Simulation summary

Q: What does r²SCAN-D4//ωB97X-D3(BJ) give for the gas-phase dissociative ionization e⁻ + InMe2(iPr-amd) → InMe2⁺ + iPr-amd + 2 e⁻ (iPr-amd: N,N'-diisopropylacetamidinato) (remark: not checked against measurements)?
A: The thermochemical reaction threshold ΔE(0 K) is 9.41 eV.

Q: What does DFT-r2SCAN give for beryllium interstitial migration in WC (P-6m2, no. 187)?
A: The Q_Bader(Be), lowest-energy state is 1.44 e, the local magnetic moment on Be in the most stable configuration is 0 μ_B, the relaxation volume in the lowest-energy state is 5.5 Å3 and the shortest Be-C distance in the lowest-energy state is 1.72 Å.